Crystal	Case	Functional	Remark	Result
α-Ta	Zn–vacancy pair (ZnTa–VTa), most stable configuration on the diffusion path	RPBE	a rival form or path lies close; the same calculation in PBEsol missed its lab check	trace of the relaxation volume tensor -11.7 Å^3
gaseous WO(OMe)	name: methoxooxotungsten	G0W0@ωB97X-D3(BJ)//ωB97X-D3(BJ)	not checked against measurements	vertical ionization energy from occupied level 7 (counted from the HOMO, degenerate levels as one) 12.5 eV; vertical ionization energy from occupied level 8 (counted from the HOMO, degenerate levels as one) 12.8 eV; vertical ionization energy from occupied level 9 (counted from the HOMO, degenerate levels as one) 16.1 eV; vertical ionization energy from occupied level 10 (counted from the HOMO, degenerate levels as one) 16.6 eV; vertical ionization energy from occupied level 11 (counted from the HOMO, degenerate levels as one) 22.7 eV; vertical ionization energy from occupied level 12 (counted from the HOMO, degenerate levels as one) 27.6 eV